With WC, we obtain for ordered Ba0.5Sr0.25Ca0.25O2 in Immm, orthorhombic (remark: doubtful: the cell and its end members may not have kept one structure) a formation energy referenced to the Cmmm phases of BaSrO4 and BaCaO4 of -4.981 meV per atom.